Computed values

With transition-state theory on optB88-vdW//r2SCAN+rVV10, we obtain for the reaction O-H* + SiH(NMe2)3 → O-SiH(NMe2)2* + HNMe2 (SiH(NMe2)3 = tris(dimethylamino)silane) on amorphous SiO2 surface with an OH density of 4.1 nm⁻² (lateral cell area 1.45 nm², under 10 Pa of gas) (remark: r2SCAN+rVV10 missed its lab check on sticking probabilities; one patch of a glass that a learned potential made; the slab has a lower form) an Arrhenius activation energy at 250 °C, relative to the adsorbed state of 0.74 eV, a base-10 logarithm of the unimolecular rate constant from the adsorbed state in s⁻¹ at 250 °C of 5.2, a log10 of the reverse rate constant in s⁻¹ at 250 °C of 3.3 and a log10 of the fraction of impinging molecules that react at 250 °C of -1.2.